Ta₂RhRu (No. 123) by GGA-PBEsol (remark: doubtful) → mean carrier speed at the Fermi energy 3.632 10⁵ m/s
SnHf₂SiO₈ (No. 12) by LAK (remark: doubtful: it includes the strain energy of another functional's geometry) → ΔHf -3.1 eV/atom
TiCu₂Zn (No. 216) by HISS → calculated energy gap 0.0 eV
RbKAuAs (No. 40), 3 GPa by r²SCAN → lattice constant a 6.043 angstrom, b lattice parameter 7.568 angstrom, lattice constant c 9.826 angstrom, mass density 5.860 g/cm^3, mean NN distance 2.912 angstrom, shortest Au–X distance (X in the first shell) 2.494 angstrom
Al₂Pd₃Zn (No. 123) by HSE → bulk modulus K 155 GPa
Li₄Sr₃Sn₂N₆ (No. 12) by AM05 → conduction-band effective mass 0.24 m₀
Cs₃RbN₆I₂ (No. 75) by GGA-PBEsol → ΔHf -0.7 eV/atom
Tl₃VSe₄ (No. 217), (111) plane strained biaxially by +4.5%, remaining dimensions unchanged by HISS → calculated minimum direct band gap 2.633 eV
FeMn4 (I4/m) by GGA-PBEsol (remark: not the ground state; doubtful; without LO-TO splitting) → highest optical phonon frequency at Γ 266 cm-1
full-Heusler Co₂FeAl, -3% (001) biaxial strain by rMS-RPBEl → net spin moment 1.2 Bohr magnetons per atom [measured: unstrained Co2FeAl (Heusler, Fm-3m): saturation moment per atom 1.24 μB]
SiS2 (P21/c) by r²SCAN+D3(BJ) → lattice constant a 6.191 angstrom, b lattice parameter 7.801 angstrom, lattice constant c 5.840 angstrom, mass density 2.237 g/cm^3, mean NN distance 2.128 angstrom, β (conventional cell) 103.9 deg [measured: SiS2 (orthorhombic, Ibam): density 2.02 g/cm³]
Li₃RhO₄ (No. 65), -2% (010) biaxial strain by PET-OMat-S (machine-learned potential) → volume 9 Å³ per atom
K₂LiSb (No. 216) by GGA-PBEsol → conduction-band effective mass 0.14 m₀
Ta₂MoO₈ (No. 35) by r²SCAN (remark: doubtful) → conduction-band effective mass 2.88 m₀
bismuth antimonate (BiSbO₄) (No. 8) by HSE → calculated minimum direct band gap 4.504 eV
Zr₄InSnN₂ (No. 187) by GGA-PBEsol (remark: without LO-TO splitting) → highest optical phonon frequency at Γ 525 cm-1